Simulation summary

Task: estimate the DFT (r2SCAN) result for Hf2PdPt5 (space group P-62m, hexagonal).
Answer: density 18.62 g/cm³, ΔE vs. competing phases 26 meV atom⁻¹, crystal binding energy relative to isolated atoms 6.74 eV/atom and total density of states (TDOS) at E_F 0.16 per eV per atom